First-principles data

crystal & space group & case & method & remark & result \\
\hline
Sr4TiCoO8 & Cmmm & neutral O vacancy (next to 1 Co), 28-atom cell & r²SCAN+rVV10 & doubtful: the run may have ended in a false, metastable or unconverged electronic or spin state & cell spin magnetic moment 8 μ_B; largest on-site spin moment 2.980 μ_B \\
(10$\bar{1}$0)-oriented hexagonal Y$_3$PdIn$_2$Al$_3$ surface & P$\bar{6}$2m & 6.2 Å slab & PET-OMat-S (machine-learned potential) & - & γ$_{surf}$ 1.00 J m⁻² \\
Ga$_2$SeS & - & Se-site Sb in a sheet, 1 of 8 replaced & r²SCAN+D4 & - & cell spin magnetic moment 1 μ_B; largest on-site spin moment 0.236 μ_B \\
rhombohedral PtTe & R$\bar{3}$m & Pt-site Be, 1 of 14 replaced & rVV10 & - & density of electronic states g(E) within roughly 0.4 eV on either side of the Fermi level 0.512 states/eV per atom \\
Y5RuCu4 & - & (110) film, about 7 Å thick, with Pd for the outermost Cu & optPBE-vdW & - & density of electronic states g(E) within roughly 0.2 eV on either side of the Fermi level 0.726 states/eV per atom \\
(110)-oriented half-Heusler TaCoSn surface & F$\bar{4}$3m & 8.3 Å slab & HSE & doubtful: it includes the strain energy of another functional's geometry & γ$_{surf}$ 2.46 J m⁻² \\
monoclinic Ta$_2$W$_2$SSe$_7$ & Pm & - & HSE & - & density of electronic states g(E) within roughly 0.4 eV on either side of the Fermi level 0.344 states/eV per atom \\
(10$\bar{1}$0)-oriented hexagonal Mn$_3$Cu$_4$Ge$_2$ surface & P$\bar{6}$2m & 6.0 Å slab & r²SCAN & - & average distance from each atom to its closest neighbor 2.504 Å; extent of the slab's atomic coordinates along the surface normal 4.369 Å; minimum atomic pair distance r$_{min}$ 2.467 Å \\
monoclinic Sc$_4$Te$_3$Se$_3$ & C2 & - & AM05 & doubtful: it includes the strain energy of another functional's geometry & formation energy -1.43 eV per atom \\
tetragonal Pt$_4$Cu$_3$Sn & I4/mmm & - & BEEF-vdW & doubtful: it includes the strain energy of another functional's geometry & formation energy -0.25 eV per atom \\
ZrIrGa2 & Cmcm & (001) surface, 12.8 Å film & PET-OMAD-S (machine-learned potential) & - & γ$_{surf}$ 1.78 J m⁻² \\
WMoSe2Te2 & Cm & sheet, 3 layers & r²SCAN+D3(BJ) & - & electron effective mass m* 0.50 mₑ \\
tetragonal NiIn$_2$Te$_4$ & I$\bar{4}$ & Te-site I, 1 of 20 replaced & PET-OMat-S (machine-learned potential) & - & substitution energy E$_{sub}$ -0.26 eV \\
Sr2RuCoO6 & C2/m & - & r²SCAN & - & density of electronic states g(E) within roughly 0.4 eV on either side of the Fermi level 0.395 states/eV per atom; spin polarization near the Fermi level 7.24 %; largest on-site spin moment 3.009 μ_B \\
orthorhombic Mg$_3$RuPd$_2$In$_2$Ge & Amm2 & - & r²SCAN & - & formation energy -0.42 eV per atom \\
hexagonal CaGaAsO & P6$_3$mc & - & r²SCAN & - & hole effective mass (harmonic mean over directions) 0.235 mₑ \\